| Crystal | Symmetry | System | Functional | Remark | Result |
|---|---|---|---|---|---|
| H₃PO₄ attack on a Ge(OGeH₃)(OH)₂-OGeH₃ cluster representing GeO₂ with Ge–O bond rupture in aqueous medium | - | 3 added explicit waters, c(etchant) = 1 mol/L, along the associative path | ωB97M-V/C-PCM//B3LYP-D4 | this method missed its lab check; in ωB97M-V/SMD it lies below a neighboring minimum, so is no barrier from that side | free energy of TS1 (Ge–O formation with H transfer) relative to the isolated reactants at 25 °C 12.9 kJ mol⁻¹ |
| the gas-phase protolysis BBr2OCH3 + CH3OH → BBr(OCH3)2 + HBr | - | - | transition-state theory with Eckart tunneling on CCSD(T)//ωB97X-D3(BJ) | the same calculation in ωB97M-V missed its lab check on rates; its basis overbinds saddles with such heavy atoms, so the barrier is probably too low | log₁₀[k_∞(100 °C)/(cm³ molec⁻¹ s⁻¹)] -16.3; log₁₀[k_∞(200 °C)/(cm³ molec⁻¹ s⁻¹)] -16.0; log₁₀[k_∞(300 °C)/(cm³ molec⁻¹ s⁻¹)] -15.8; log₁₀[k_∞(400 °C)/(cm³ molec⁻¹ s⁻¹)] -15.6 |
| SiCl₄(ads) → SiCl₃(ads) + Cl(ads) on iPr-dad-precovered (0.6 nm⁻²) Ni/Si-terminated NiSi(111) | - | 1.54 nm² cell, iPr-dad: 1,4-diisopropyl-1,4-diazabutadiene | harmonic transition-state theory on RPBE//rev-vdW-DF2 | the saddle is mainly another motion than the bond's breaking; may be too fast, as any rise to the separated fragments isn't counted | log10 of the unblocked reaction probability per gas-surface encounter at 300 °C (no blocking by the layer) -11.9 |
| amorphous indium-gallium oxide (1:2 In:Ga) | - | Ga atom (bonded to 5 O; 2.95 Å from the defect) at an O vacancy with one H 3.4 Å away (charge +1; as H on metal; the missing O was bonded to 1 In and 3 Ga; the metals nearest to the vacant site are Ga at 1.8 Å, Ga at 2.0 Å, Ga at 2.2 Å, In at 2.7 Å and Ga at 3.3 Å) | r²SCAN | not checked against measurements; a learned potential made the glass; without the cell's charged background, about 0.2 eV higher per unit of positive charge; with the core hole its sign may differ | initial-state Ga 1s core-level binding energy shift relative to the Ga average in the defect-free film 0.14 eV; initial-state gallium 1s core-electron binding energy minus that of the same atom without the defect 0.04 eV |
| NbF₅ on NbSi₂(10-12) with Si termination and an I precoverage of 5.2 per nm² | - | A = 1.53 nm² | RPBE//rev-vdW-DF2 | the same calculation in rev-vdW-DF2 missed its lab check on clean surfaces; a ligand has nearly left the adsorbed molecule; it binds differently on the clean surface | adsorption energy relative to that on the clean surface (positive = destabilized) -0.50 eV |
| amorphous gallium-zinc oxide (1:5 Ga:Zn) | - | Zn atom (bonded to 5 O at 1.94 to 2.35 Å), defect-free quenched configuration #4 | r2SCAN with semicore states | such values missed their lab check; a learned potential made the glass | C_Q (e²qQ/h) of ⁶⁷Zn 18.4 MHz |
| the reaction Rh(acac)(CO)2* → Rh(acac)(CO)* + CO* on Rh(100) | - | acac: acetylacetonate | rev-vdW-DF2 | - | transition-state Rh–C bond length for the bond being broken 2.75 Å; absolute value of the transition-state imaginary frequency, frozen slab 76 cm^-1; q_Bader(ads) at the TS -0.80 e; ZPE correction to E_a,fwd -0.01 eV |
| the gas-phase protolysis MoO2I2 + CH3CH(CH3)OH → MoO2(CH3CH(CH3)O)I + HI | - | - | PBE0-D3(BJ)//ωB97X-D3(BJ) | the same calculation in ωB97M-V missed its lab check on transition metals' reaction enthalpies | reaction enthalpy ΔH_r (298 K) 2.5 kJ mol⁻¹ |
| Y-doped antipolar orthorhombic Pbca HfO₂ with 12.5% Y on the cation sites and 3.12% charge-compensating O vacancies on the O sites | - | film constrained in plane to the (001) net of the polar phase, biaxially strained by -2%, own lowest-energy orientation, alloy modeled by one Hf₂₈Y₄O₆₂ SQS | LDA | not checked against measurements | relative energy with respect to the ferroelectric Pca2_1 film -34.6 meV per formula unit |
| C₂H₄ on the bare GaN(10-10) surface | - | molecular adsorption, coverage 1.01 nm⁻² | r2SCAN+rVV10 | not checked against measurements | adsorption energy (negative if bound) -1.76 eV |
| isolated Mo atom on Ir(111) precovered with 1/4 monolayer of C | - | - | r2SCAN+rVV10 | this method missed its lab check on metal adatoms; the added element's arrangement is assumed | energy of adsorption from the free atom (negative for stable adsorption) -6.745 eV |
| monoclinic ZrO₂ | P2₁/c | pair made of a tantalum-for-zirconium substitution and a scandium-for-zirconium substitution, lowest-energy configuration for each charge state | DD-r2SCAN | the supercell may bias an open shell's anisotropy; not checked against measurements | lowest of the three principal elastic dipole components, charge -1, Fermi level pinned to the VBM (positive = lattice dilation) -6.8 eV; intermediate principal value of the elastic dipole tensor (positive = expansive) for charge state -1, Fermi level at the VBM -4.3 eV; largest eigenvalue of the defect force-dipole tensor at charge -1, with the Fermi level at the valence band edge (positive when the defect expands the lattice) 0.7 eV |